crystal, space group, system, functional, E_strained − E_unstrained [meV/atom], half-trace of the in-plane stress tensor (compression negative) [GPa]
Heusler TiFe2Sn, Fm-3m, -1% biaxial strain in the (001) plane, PBE, 3.303, -3.776